Compound  Symmetry  Case  Functional  Remark  Result  measured
tetragonal Ca3CePt4 intermetallic  #139  (100) surface  DFT-r2SCAN  on (100), S next to Ca and Ce, H to Pt  r2SCAN dissociative adsorption energy of H2S (adjacent fragments) -2.07 eV  -
tetragonal AgCuZnSnTe4  #82  (213) surface  r²SCAN+rVV10  -  surface formation energy 0.51 J m-2  -
trigonal Sc3Sb2Se  #164  -  DFT-r2SCAN  -  G 46 GPa; tensile modulus 114 GPa  -
CsCl-type RuSi  -  -  r²SCAN+rVV10  -  E_form -0.67 eV/atom  RuSi (phase not stated): formation enthalpy -67 kJ/mol (298 K)
tetragonal Mg8Sn7SiAs16  #82  -  HSEsol  -  E_form -0.38 eV/atom  -
tetragonal LiCu2SbS4  #121  (101) surface  DFT-r2SCAN  -  surface formation energy 0.41 J m-2  -
tetragonal Hf4NiGa intermetallic  #124  (112) surface, no spin  DFT-PBEsol  -  surface formation energy 2.07 J m-2  -
fluorite-type CoSi2  -  (111) surface  BEEF-vdW, on RPBE's structures  -  H adsorption energy (BEEF-vdW) -0.34 eV; BEEF-vdW-computed energy of adsorption for CO -1.39 eV; ΔE_H* − ΔE_CO* (BEEF-vdW) 1.05 eV  -